Simulation summary

[DD-PBE0 on HSE06 geometries] monoclinic zirconium(IV) oxide, Hf atom occupying a Zr lattice site adjacent to an Y atom occupying a Zr lattice site, charge +1, spin 1, about C1 symmetry, nucleus: Zr with 7 O at 2.09 to 2.18 Å, 2.18 Å from the atom with the most spin (remark: the isotropic part lacks core polarization): b(⁹¹Zr) (axial hf coupling, A∥ = a + 2b) = 0.20 MHz